Calculated properties

| Crystal | System | Functional | Remark | Result |
|---|---|---|---|---|
| α-cristobalite SiO2(101) surface with 4.9 single silanol groups per nm² | C atom (in C12H33N4Ti; bonded to 3 H and C; one of 4 alike) of reacted Ti(NEtMe)4 (turned into C12H33N4Ti (with H from the slab, on O)), adsorbed at an areal density of 0.61/nm² | HSE06 ΔSCF on r2SCAN+rVV10 geometries | its lab check passed, but had no case like this; other products may be lower | C 1s BE (vs. E_vac of the adsorbate-free surface, one-point calibration to experiment) 290.15 eV |
| Ru(0001) surface with a monolayer of hydrogen adsorbed at fcc hollow sites | C atom (in C4H10AlO; bonded to 3 H and Al) of reacted AlMe2(OiPr) (split into C4H10AlO (on Ru) and CH4 (with H from the slab, with no bond to the surface)), adsorbed at an areal density of 0.99/nm² | RPBE ΔSCF on r2SCAN+rVV10 geometries | its lab check passed, but had no case like this; other products may be lower | C 1s XPS peak position on a Fermi-referenced binding-energy scale calibrated with one measured line 283.41 eV |
| pristine monoclinic HfO2(-111) | C atom (in C2H6N; bonded to 3 H and N; one of 2 alike) of the adsorbed product of the step HfCp(NMe2)3 → Hf(C5H5)(NMe2)2* + NMe2*, adsorbed at an areal density of 0.76/nm² | PBEsol ΔSCF on r2SCAN+rVV10 geometries | its lab check passed, but had no case like this; the product may have lower forms | C 1s BE (vs. E_vac of the adsorbate-free surface, one-point calibration to experiment) 289.96 eV |
| uncovered (110) face of molybdenum | C atom (in C6H5CoO; bonded to H, 2 C and Co; one of 5 alike) of the adsorbed product of the step CoCp(CO)2 → Co(C5H5)(CO)* + CO*, adsorbed at an areal density of 0.89/nm² | r2SCAN ΔSCF on r2SCAN+rVV10 geometries | its lab check passed, but had no case like this; the product may have lower forms | C 1s XPS peak position on a Fermi-referenced binding-energy scale calibrated with one measured line 284.67 eV |